Computed values

Formula; Space group; Method; Result
CuAsS₂; R3̄; r²SCAN; "mean atoms-in-molecules (AIM) basin volume for Cu 15.3 Å3; mean atoms-in-molecules (AIM) basin volume for As 20.7 Å3; mean atoms-in-molecules (AIM) basin volume for S 24.7 Å3"
RbGe; P4̄3n; r²SCAN; "mean atoms-in-molecules (AIM) basin volume for Rb 32.5 Å3; mean atoms-in-molecules (AIM) basin volume for Ge 39.9 Å3"
BaPtAgSn2; P4/nmm; r²SCAN; "mean atoms-in-molecules (AIM) basin volume for Ba 26.5 Å3; mean atoms-in-molecules (AIM) basin volume for Pt 28.0 Å3; mean atoms-in-molecules (AIM) basin volume for Ag 23.9 Å3; mean atoms-in-molecules (AIM) basin volume for Sn 24.2 Å3"
Y₅AsSe₄; Immm; r²SCAN; "mean atoms-in-molecules (AIM) basin volume for Y 16.1 Å3; mean atoms-in-molecules (AIM) basin volume for As 33.2 Å3; mean atoms-in-molecules (AIM) basin volume for Se 31.7 Å3"
Ru(CO)₆(BF₄)₂; I4/m; r²SCAN+rVV10; "mean atoms-in-molecules (AIM) basin volume for Ru 12.0 Å3; mean atoms-in-molecules (AIM) basin volume for B 1.0 Å3; mean atoms-in-molecules (AIM) basin volume for C 7.9 Å3; mean atoms-in-molecules (AIM) basin volume for O 17.7 Å3; mean atoms-in-molecules (AIM) basin volume for F 14.9 Å3"
K₃RhCl₆; P2₁/c; r²SCAN+rVV10; "mean atoms-in-molecules (AIM) basin volume for K 20.7 Å3; mean atoms-in-molecules (AIM) basin volume for Rh 13.3 Å3; mean atoms-in-molecules (AIM) basin volume for Cl 29.8 Å3"
C₂H₂AgClN₂S₂; P2₁2₁2₁; r²SCAN+rVV10; "mean atoms-in-molecules (AIM) basin volume for Ag 21.7 Å3; mean atoms-in-molecules (AIM) basin volume for C 9.2 Å3; mean atoms-in-molecules (AIM) basin volume for N 13.2 Å3; mean atoms-in-molecules (AIM) basin volume for H 4.0 Å3; mean atoms-in-molecules (AIM) basin volume for S 23.0 Å3; mean atoms-in-molecules (AIM) basin volume for Cl 29.5 Å3"
β-NaCaAlF₆; -; r²SCAN; "mean atoms-in-molecules (AIM) basin volume for Na 7.8 Å3; mean atoms-in-molecules (AIM) basin volume for Ca 12.2 Å3; mean atoms-in-molecules (AIM) basin volume for Al 3.0 Å3; mean atoms-in-molecules (AIM) basin volume for F 15.4 Å3"
LaCoIrP₂; I4̄m2; r²SCAN; "mean atoms-in-molecules (AIM) basin volume for La 21.4 Å3; mean atoms-in-molecules (AIM) basin volume for Co 11.1 Å3; mean atoms-in-molecules (AIM) basin volume for Ir 18.3 Å3; mean atoms-in-molecules (AIM) basin volume for P 17.3 Å3"
In3SeS3; I-43m; r²SCAN; "mean atoms-in-molecules (AIM) basin volume for In 16.7 Å3; mean atoms-in-molecules (AIM) basin volume for Se 33.7 Å3; mean atoms-in-molecules (AIM) basin volume for S 26.3 Å3"
TiW₃B₄; Pmm2; r²SCAN; "mean atoms-in-molecules (AIM) basin volume for Ti 8.4 Å3; mean atoms-in-molecules (AIM) basin volume for W 13.3 Å3; mean atoms-in-molecules (AIM) basin volume for B 8.5 Å3"
Sr₂MgCu₃Ga₄; P4̄m2; r²SCAN; "mean atoms-in-molecules (AIM) basin volume for Sr 18.8 Å3; mean atoms-in-molecules (AIM) basin volume for Mg 7.4 Å3; mean atoms-in-molecules (AIM) basin volume for Cu 19.8 Å3; mean atoms-in-molecules (AIM) basin volume for Ga 23.5 Å3"
Sr₃Ag₂I₈; C2/m; r²SCAN+rVV10; "mean atoms-in-molecules (AIM) basin volume for Ag 24.0 Å3; mean atoms-in-molecules (AIM) basin volume for Sr 20.4 Å3; mean atoms-in-molecules (AIM) basin volume for I 52.7 Å3"
A-site-ordered perovskite EuCu₃Mn₄O₁₂; -; r²SCAN+U; "mean atoms-in-molecules (AIM) basin volume for Eu 13.3 Å3; mean atoms-in-molecules (AIM) basin volume for Cu 9.3 Å3; mean atoms-in-molecules (AIM) basin volume for Mn 6.7 Å3; mean atoms-in-molecules (AIM) basin volume for O 10.3 Å3"
Rb2BaPbSb2; Pmc21; r²SCAN+rVV10; "mean atoms-in-molecules (AIM) basin volume for Rb 31.8 Å3; mean atoms-in-molecules (AIM) basin volume for Ba 31.4 Å3; mean atoms-in-molecules (AIM) basin volume for Pb 38.0 Å3; mean atoms-in-molecules (AIM) basin volume for Sb 54.1 Å3"
C₂₆H₂₄N₆O₄; P1̄; r²SCAN+rVV10; "mean atoms-in-molecules (AIM) basin volume for C 10.0 Å3; mean atoms-in-molecules (AIM) basin volume for H 5.4 Å3; mean atoms-in-molecules (AIM) basin volume for O 16.8 Å3; mean atoms-in-molecules (AIM) basin volume for N 14.4 Å3"
Cs2PbCo3F12; P-1; r²SCAN+U; "mean atoms-in-molecules (AIM) basin volume for Cs 36.1 Å3; mean atoms-in-molecules (AIM) basin volume for Pb 20.6 Å3; mean atoms-in-molecules (AIM) basin volume for Co 7.9 Å3; mean atoms-in-molecules (AIM) basin volume for F 14.7 Å3"
Ni₃As; Cmcm; r²SCAN; "mean atoms-in-molecules (AIM) basin volume for Ni 10.8 Å3; mean atoms-in-molecules (AIM) basin volume for As 15.1 Å3"
Fr2NiH4; P42/mnm; r²SCAN; "mean atoms-in-molecules (AIM) basin volume for Fr 44.7 Å3; mean atoms-in-molecules (AIM) basin volume for Ni 20.1 Å3; mean atoms-in-molecules (AIM) basin volume for H 11.3 Å3"
V₃O₄F₂; Pmn2₁; r²SCAN+U; "mean atoms-in-molecules (AIM) basin volume for V 7.6 Å3; mean atoms-in-molecules (AIM) basin volume for O 12.3 Å3; mean atoms-in-molecules (AIM) basin volume for F 11.5 Å3"
Rb₈Co₃O₈; C2/m; r²SCAN+U; "mean atoms-in-molecules (AIM) basin volume for Rb 28.0 Å3; mean atoms-in-molecules (AIM) basin volume for Co 19.7 Å3; mean atoms-in-molecules (AIM) basin volume for O 19.6 Å3"
Sr₄Ge₂Bi₅; P2/m; r²SCAN+rVV10; "mean atoms-in-molecules (AIM) basin volume for Sr 21.0 Å3; mean atoms-in-molecules (AIM) basin volume for Ge 30.5 Å3; mean atoms-in-molecules (AIM) basin volume for Bi 41.7 Å3"
Ba₈NiAu₃; C222; r²SCAN; "mean atoms-in-molecules (AIM) basin volume for Ba 48.5 Å3; mean atoms-in-molecules (AIM) basin volume for Ni 39.6 Å3; mean atoms-in-molecules (AIM) basin volume for Au 51.0 Å3"
LaGaSn; Cc; r²SCAN; "mean atoms-in-molecules (AIM) basin volume for La 24.8 Å3; mean atoms-in-molecules (AIM) basin volume for Ga 23.7 Å3; mean atoms-in-molecules (AIM) basin volume for Sn 32.1 Å3"